Simulation summary

Crystal, Space group, Functional, Result
La21Mn8Si7C12, Fm-3m, DFT (r2SCAN), number of 3p electrons per silicon atom in filled states 3.2; DOS-weighted average of E − EF over occupied Si 3p states -1.30 eV; number of 2p electrons per carbon atom in filled states 3.2; DOS-weighted average of E − EF over occupied C 2p states -3.11 eV
BaYGa2, P4/mmm, DFT (r2SCAN), ρ × λ (worst axis) 29.2 ×10⁻¹⁶ Ω m²
Au2InSb, Amm2, DFT (r2SCAN), dNN(Au–Sb) 2.78 Å; dNN(Au–In) 2.83 Å
K3Zn4F12, Im-3m, DFT (r2SCAN), abs(CQ) for Zn 1.15 MHz; maximum zinc nuclear quadrupole resonance (NQR) frequency 0.345 MHz; EFG tensor eigenvalue Vzz for F 13.4 ×10²¹ V/m²; electric field gradient asymmetry η at the fluorine nucleus 0.07
Rb2KLiTe2, Ibam, r2SCAN+rVV10, E(VB) − E(VB−1) 0.00 eV
Na2H2Te, C2/c, DFT (r2SCAN), E(VB) − E(VB−1) 0.00 eV
AmMo(PO4)2, C2/m, r2SCAN+U shifted to the HSE06 gap, theoretical onset–gap separation (E_onset − E_gap) 0.22 eV; photon energy hν at the 10 per micron onset of direct absorption 6.15 eV; α_dir(589 nm) 0.53 per μm; theoretical maximum power conversion efficiency of a 0.5 μm thick solar cell from direct absorption 14.0 %
Ag6CrSiO8, I4_1/amd, DFT (r2SCAN), mean atoms-in-molecules (AIM) charge on Ag 0.65 e; mean atoms-in-molecules (AIM) charge on Cr 2.14 e; mean atoms-in-molecules (AIM) charge on Si 3.29 e; mean atoms-in-molecules (AIM) charge on O -1.16 e
CsRbOsO4, I-4, r2SCAN+rVV10, E(VB) − E(VB−1) 1.54 eV
PdSO4, P4_2/m, DFT (r2SCAN), energy above hull (E_hull) 0.0 meV atom⁻¹; energy of cohesion 4.14 eV per atom; density 4.09 g/cm^3
ZrAu4Ga2, R-3m, DFT (r2SCAN), stiffness matrix element C11 181 GPa; stiffness matrix element C12 115 GPa; stiffness matrix element C13 99.7 GPa; stiffness matrix element C33 124 GPa; stiffness matrix element C44 24.1 GPa; stiffness matrix element C14 -2.9 GPa
C10H6O4, Fdd2, r2SCAN + SOC, VB spin splitting 0.00 meV; spin splitting of the conduction band 0.00 meV